Task: estimate the HSE06@PBE result for a two-dimensional structure of InS (indium(II) sulfide) (two monolayers in the same orientation, sulfur above sulfur).
Answer: calculated lowest direct band-gap energy E_dir 2.332 eV

Task: estimate the r²SCAN+D3(BJ) result for a two-dimensional structure of SnS₂ (stannic sulfide).
Answer: calculated lowest direct band-gap energy E_dir 2.169 eV